[r2SCAN+rVV10] Si(100)-2×1 saturated with one OH and one H per dimer (OH groups aligned on one side of the row), gain peak (mostly the antisymmetric deformation of CH3 bonded to N) in the infrared difference spectrum (after less before, reacting groups only, field normal to the surface, 20 cm-1 line width) of the step O-H* + Hf(NEtMe)4 → O-Hf(NEtMe)3* + HNEtMe, cell area 1.2 nm² (remark: the product may have lower forms): vibrational frequency in the harmonic approximation = 1498 1/cm
[rev-vdW-DF2] hydroxylated (101) face of α-cristobalite SiO2 with 4.9 OH nm⁻² present as single silanols, band of the O-H stretch of weakly hydrogen-bonded OH bonded to Si (2 modes per cell) at the reacting site before the step O-H* + HfCp(NMe2)3 → O-Hf(C5H5)(NMe2)2* + HNMe2, cell area 1.6 nm² (remark: such values missed their lab check in r2SCAN+rVV10): intensity-weighted average harmonic wavenumber = 3539 1/cm